{"formula": "Hf2Ge", "sg": "I4/mcm", "case": "-1.2% biaxial strain in the (001) plane", "xc": "PBE", "energy relative to the unstrained cell [meV/atom]": 5.263, "mean in-plane stress, positive in tension [GPa]": -3.590}